Q: What does rev-vdW-DF2 give for the reaction Ta(NH2)Br2* → TaBr2* + NH2* on N-terminated ε-TaN(10-11)?
A: The Ta-N bond length in the transition state (breaking bond) is 3.44 angstrom, the TS imaginary mode frequency with a frozen slab (absolute value) is 131 cm⁻¹, the net adsorbate charge at the transition state from Bader analysis is -0.12 e and the zero-point energy contribution to the forward activation barrier is -0.04 eV.